* Sn$_2$TlHf$_4$ (Cmmm, #65): DFT (PBE) (remark: doubtful: it includes the strain energy of another functional's geometry) alloy formation enthalpy from the P6/mmm parent compounds Hf$_4$Tl$_3$ and Hf$_4$Sn$_3$ -4.995 meV atom⁻¹
* Ca3PbF8 (P4/mmm), Bi substituting for Pb, 1 in 4: PBE+D3(BJ) (remark: doubtful) M$_{tot}$ per cell 1 μ_B, max. atomic spin moment m$_s$ 0.393 μ_B
* Ge$_3$C (R3m, #160), neutral vacant Ge site (VGe) (next to 1 C), 28-atom cell, Ge-rich: DFT-LDA (remark: doubtful: it includes the strain energy of another functional's geometry) defect formation enthalpy ΔH$_f$ 0.21 eV
* Cd$_3$MgS$_4$ (R3m, #160): DFT (PBEsol) lattice parameter along the a axis 4.098 angstrom, unit cell dimension c 40.04 angstrom
* AlN (Fm-3m, #225): r2SCAN meta-GGA ΔH$_f$ -1.53 eV atom⁻¹; vs experimental value: AlN (hexagonal, P63mc): formation enthalpy = -318 kJ/mol (298 K)
* In2AlP2Sb (P-3m1), (11-20) surface, 3.8 Å film: r2SCAN meta-GGA E$_{vac}$ − E$_{CBM}$ 4.72 eV
* InKS$_2$(11-20) slab (R-3m, #166), 7.8 Å film: r²SCAN+rVV10 (remark: doubtful: it includes the strain energy of another functional's geometry) surface energy per unit area 0.40 J/m2
* zinc-blende GaP (F-43m, #216), neutral vacant P site (VP), 32-atom cell: PBEsol+D3 (remark: doubtful) M$_{tot}$ per cell 0.331 μ_B, max. atomic spin moment m$_s$ 0.020 μ_B